Crystal	System	Functional	Remark	Segregation energy from the film's middle (negative if favorable) [eV per Ca]
free-standing rock-salt (Fm-3m) MgO(100) slab with 7 cation layers	3×3 cell, bare, doped with 1 Ca for Mg per 79 Å² cell, dopants in the outermost cation layer	PBEsol on r2SCAN+rVV10 geometries	the same calculation in r2SCAN+rVV10 missed its lab check	-0.955
t-HfO₂ (101) slab in vacuum (P42/nmc, 6 cation layers)	indexed with a = 3.6 Å, b = 3.6 Å, c = 5.2 Å, no adsorbates, Ca-doped in the first cation layer, 1 Ca on Hf sites and 1 O vacancy per 45 Å² cell	r2SCAN+rVV10	this method missed its lab check; includes the doped film's leaving its phase; the doped film is only metastable with the dopants in the middle	-2.436